r2SCAN+rVV10 predicts that perovskite BaZrO3 with 2 substitutional Nd_Ba and 1 V_Ba in 8 formula units (lowest-energy configuration found, zero stress, space group Pmm2) (remark: not checked against measurements) has a ⟨Nd–X⟩ bond length of 2.539 angstrom, a min. Nd bond length of 2.418 angstrom, an effective co-ordination number of neodymium of 7.3, a maximum displacement d_max of Nd from its ideal site of 0.53 angstrom, a ⟨Ba–X⟩ bond length of 2.880 angstrom and a min. Ba bond length of 2.681 angstrom.